Calculated properties

With DFT (PBEsol), we obtain for Ta2N in P-31m a density of states within about 0.2 eV of the Fermi energy of 0.357 states/eV per atom.
Calculations on Hf1 Pt1 Se2 Te2 in P2/m (at p = 1.5 GPa) with r2SCAN meta-GGA (remark: doubtful) yield a density of states within about 0.2 eV of the Fermi energy of 0.183 states/eV per atom.
Calculations on Bi1 Fe2 La1 O6 in R32 (-2.4% equibiaxial strain in (0001)) with DFT (PBEsol) yield a density of states within about 0.2 eV of the Fermi energy of 0.576 states/eV per atom, an electron spin polarization in an energy window around EF of -59.22 %, a largest atomic spin magnetic moment of 2.472 μB and an average in-plane stress (tensile positive) of -7.013 GPa.
Calculations on Sn2SSeTe2 in P3m1 with rev-vdW-DF2 yield a density of states within about 0.2 eV of the Fermi energy of 0.419 states/eV per atom.
Calculations on C1 Nd1 Rh3 in Pm-3m with r2SCAN meta-GGA (remark: doubtful) yield a density of states within about 0.2 eV of the Fermi energy of 0.150 states/eV per atom.
With MS2, we obtain for cubic cadmium zirconate (remark: doubtful) a density of states within about 0.2 eV of the Fermi energy of 0.057 states/eV per atom.
Calculations on Cu1 Fe1 Y1 in Imma with DFT-LDA yield a density of states within about 0.2 eV of the Fermi energy of 1.076 states/eV per atom, an electron spin polarization in an energy window around EF of -44.65 % and a largest atomic spin magnetic moment of 1.451 μB.
Calculations on Ga1 Ni2 Sb1 in Pmn21 (+3.6% equibiaxial strain in (001)) with DFT (PBE) yield a density of states within about 0.2 eV of the Fermi energy of 0.343 states/eV per atom, a strain energy of 12.93 meV/atom and an average in-plane stress (tensile positive) of 2.537 GPa.
Calculations on Bi1 O3 Ru1 in P4mm (at p = 5 GPa) with rev-vdW-DF2 yield a density of states within about 0.2 eV of the Fermi energy of 0.520 states/eV per atom.
Calculations on Co3NiSi4 in R3 with DFT (PBEsol) yield a density of states within about 0.2 eV of the Fermi energy of 0.402 states/eV per atom.
Calculations on C4 Nb2 Ru1 W1 in Pmm2 with DFT (PBEsol) yield a density of states within about 0.2 eV of the Fermi energy of 0.414 states/eV per atom.
With DFT (PBEsol), we obtain for N5 Ta1 W4 in P-6m2 (constrained to the TaNb4N5 lattice) a density of states within about 0.2 eV of the Fermi energy of 0.466 states/eV per atom.
Calculations on CoPtPdNi in Pm (+1% biaxial strain in the (001) plane, other dimensions held) with DFT (PBEsol) yield a density of states within about 0.2 eV of the Fermi energy of 1.286 states/eV per atom, an electron spin polarization in an energy window around EF of -65.18 %, a largest atomic spin magnetic moment of 1.925 μB, a strain energy of 3.843 meV/atom and an average in-plane stress (tensile positive) of 4.784 GPa.
With DFT-LDA, we obtain for B2 C2 Co1 Sc3 in Imm2 a density of states within about 0.2 eV of the Fermi energy of 0.654 states/eV per atom.
Calculations on Mn1 Ni6 Pd1 in P4/mmm with DFT (PBE) yield a density of states within about 0.2 eV of the Fermi energy of 1.417 states/eV per atom, an electron spin polarization in an energy window around EF of -50.70 % and a largest atomic spin magnetic moment of 3.213 μB.
Calculations on Al3 Cu1 in Pm-3m with r2SCAN meta-GGA yield a density of states within about 0.2 eV of the Fermi energy of 0.343 states/eV per atom, a mean Fermi speed of 12.48 10⁵ m/s, a Voigt–Reuss–Hill shear modulus of 44.94 GPa, a Young's modulus E in the Hill approximation of 118.1 GPa, a ΔE relative to C2/m of 17.35 meV/atom and a polycrystalline Poisson's ratio ν (Hill average) of 0.314.
Calculations on zinc germanium dinitride (ZnGeN2) in P-6m2 with DFT-LDA (remark: doubtful: the k-mesh, or the interpolation on it, may be too coarse) yield a density of states within about 0.2 eV of the Fermi energy of 0.333 states/eV per atom.
With DFT-LDA, we obtain for Se1 Te1 Zr1 in P-6m2 (uniaxial [11-20] strain of -1%) (remark: doubtful) a density of states within about 0.2 eV of the Fermi energy of 0.405 states/eV per atom.
Calculations on ZrNb2CN2 in P-3m1 with LDA (VWN) yield a density of states within about 0.2 eV of the Fermi energy of 0.383 states/eV per atom.
Calculations on Si1 Sn1 in R3m with r2SCAN meta-GGA yield a density of states within about 0.2 eV of the Fermi energy of 0.096 states/eV per atom.
With revTPSS, we obtain for Co2 Fe1 Pd1 in P4/mmm a density of states within about 0.2 eV of the Fermi energy of 0.810 states/eV per atom, an electron spin polarization in an energy window around EF of -66.31 % and a largest atomic spin magnetic moment of 2.812 μB.
Calculations on Mo1 N2 Zr1 in P-6m2 with RPBE yield a density of states within about 0.2 eV of the Fermi energy of 0.427 states/eV per atom.
With PBEsol+D3, we obtain for Bi1 Br1 Sn1 in P3m1 (at p = 1 GPa) a density of states within about 0.2 eV of the Fermi energy of 0.422 states/eV per atom and a mean Fermi speed of 8.163 10⁵ m/s.
Calculations on Hf4 Pt1 Si3 in Pm (+4.5% equibiaxial strain in (001)) with WC yield a density of states within about 0.2 eV of the Fermi energy of 0.623 states/eV per atom.